DFT results

GFN1-xTB (tight binding) predicts that Ge2Si [P3m1] (-2.25% biaxial strain in the (0001) plane) has a cell volume per atom of 22.8 Å³ per atom. PBEsol gives Cd₄SSe₂Te [P4̄m2, No. 115] a cell volume per atom of 28.7 Å³ per atom. r²SCAN predicts that LaYIn2Sc4Te4 [I4mm] has a cell volume per atom of 27.2 Å³ per atom. r²SCAN gives Sc3Pt2Al [Immm] (-3% biaxial strain in the (001) plane) a cell volume per atom of 18.3 Å³ per atom.